DFT results

When the reaction Ni(CH2CHCH2)(Cp)* → Ni(CH2CHCH2)* + (Cp)* on Ni/Si-terminated NiSi(111) precovered with 13.0 Si per nm² (in-plane cell area 1.16 nm²) is calculated with harmonic transition-state theory on RPBE//rev-vdW-DF2 (remark: DFT didn't follow the whole path; the reactant is unbound in this method, so this means little), the base-10 logarithm of the forward reaction rate constant in s⁻¹ at 200 °C is 5.1, the base-10 logarithm of the forward reaction rate constant in s⁻¹ at 300 °C is 6.6 and the base-10 logarithm of the forward reaction rate constant in s⁻¹ at 400 °C is 7.7.